Computed values

Ti₉C₂N₄ in P3̄c1, (112̄3) face
functional: r2SCAN meta-GGA
E_surf: 2.3 J m-2

chalcopyrite cadmium germanium diarsenide, (102) face
functional: r2SCAN meta-GGA
E_surf: 0.6 J m-2

CoHf₂N₂ in I4/mmm, (001) face
functional: r2SCAN meta-GGA
E_surf: 1.5 J m-2

GaAl2Sb3 in Cc, (010) surface
functional: r²SCAN+rVV10
E_surf: 0.7 J m-2

MgZn₂Te₃ in Cc, (101) face
functional: r²SCAN+rVV10
E_surf: 0.4 J m-2

BaHf4N6 in C2/m, (100) surface
functional: r2SCAN meta-GGA
remark: may be polar
E_surf: 1.9 J m-2

BaSnS₃ in Pnma, (111) face
functional: r2SCAN meta-GGA
E_surf: 0.4 J m-2

GeSb₂Se₄ in R3m, (112̄0) face
functional: r²SCAN+D4
E_surf: 0.4 J m-2

Ta₅Mo₄Fe in R3̄m, (101̄7) face
functional: r2SCAN meta-GGA
E_surf: 3.0 J m-2

SrIrGa₃ in I4mm, (100) face
functional: r2SCAN meta-GGA
E_surf: 1.0 J m-2

CaZn₂As₂ in P3̄m1, (101̄1) face
functional: r2SCAN meta-GGA
E_surf: 0.5 J m-2

Ba₃CaSn₂O₆ in P3̄m1, (0001) face
functional: r2SCAN meta-GGA
E_surf: 0.6 J m-2

D023 Pd₃In, (114) face
functional: r2SCAN meta-GGA
E_surf: 1.3 J m-2

ThSi2 in I41/amd, (001) surface
functional: r2SCAN meta-GGA
E_surf: 0.9 J m-2

Sc2Ir5ZnB2 in P4/mbm, (100) surface
functional: r2SCAN meta-GGA
E_surf: 2.6 J m-2

LaMg₂ZnP₃ in P6₃/mmc, (101̄0) face
functional: r2SCAN meta-GGA
E_surf: 0.7 J m-2